crystal, symmetry, experiment, theory, result
Nb2SiTe4, "P21/c, monoclinic", -, r²SCAN, ρ_calc 6.25 g cm⁻³; E_compound − E_competing phases -30 meV/atom; cohesion energy 4.36 eV/atom
CaSb2 (calcium diantimonide), "P4/nmm, tetragonal", -, r²SCAN, ρ_calc 5.06 g cm⁻³; E_compound − E_competing phases 109 meV/atom; cohesion energy 3.01 eV/atom; density of states at the Fermi energy 0.26 per eV per atom
scheelite-type rubidium pertechnetate, -, -, r²SCAN, ρ_calc 3.66 g cm⁻³; E_compound − E_competing phases -154 meV/atom; cohesion energy 4.91 eV/atom
CrAt3, "P-31c, trigonal", -, r²SCAN+rVV10, ρ_calc 7.62 g cm⁻³; E_compound − E_competing phases -142 meV/atom
LiBaH3, Pm-3m, "density = 3.756 g/cm³ (perovskite, X-ray powder diffraction)", GGA-PBE, ρ_calc 3.82 g cm⁻³; E_compound − E_competing phases -54 meV/atom; cohesion energy 2.59 eV/atom
Cs2CaCrF6, "I4/mmm, tetragonal", -, r²SCAN+U, ρ_calc 4.48 g cm⁻³; E_compound − E_competing phases 40 meV/atom
Mg2NiGa, "F-43m, cubic", -, GGA-PBE, ρ_calc 4.69 g cm⁻³; E_compound − E_competing phases 149 meV/atom; cohesion energy 2.72 eV/atom; density of states at the Fermi energy 0.32 per eV per atom
LiTbMgHg4, "I-4m2, tetragonal", -, r²SCAN, ρ_calc 11.06 g cm⁻³; density of states at the Fermi energy 0.289 per eV per atom
PuBC, "Cmcm, orthorhombic", -, GGA-PBE, ρ_calc 12.04 g cm⁻³; E_compound − E_competing phases 6 meV/atom; cohesion energy 6.09 eV/atom; density of states at the Fermi energy 1.71 per eV per atom
Sr2FeCrAsO3, "P4/nmm, tetragonal", -, r²SCAN, ρ_calc 5.52 g cm⁻³; cohesion energy 5.04 eV/atom
K6LaSb3, "C2/m, monoclinic", -, r²SCAN, ρ_calc 2.91 g cm⁻³; E_compound − E_competing phases 30 meV/atom; cohesion energy 2.39 eV/atom
K2LaBiSe4, "C2, monoclinic", -, r²SCAN+rVV10, ρ_calc 4.97 g cm⁻³; E_compound − E_competing phases 70 meV/atom; cohesion energy 3.87 eV/atom